compound  system  functional  remark  ²H C_Q [MHz]  asymmetry parameter η of the electric field gradient tensor
a-InGaZnO<sub>4</sub> (cooling rate 3 K/ps)  H atom (neighbours Zn at 1.74 Å (which has 3 O), In at 2.07 Å (4 O), In at 2.09 Å (5 O); nearest O at 2.66 and 2.77 Å) at an O vacancy holding one H (charge +1; as H on metal; the missing O was bonded to 2 In and 1 Zn; nearest metals Zn at 1.8 Å, In at 2.1 Å, In at 2.1 Å, Ga at 3.3 Å and Zn at 3.5 Å)  LAK on r2SCAN geometries  such values missed their lab check, which had only other elements; a learned potential made the glass; the sign means little, as η is near 1  -0.039  0.91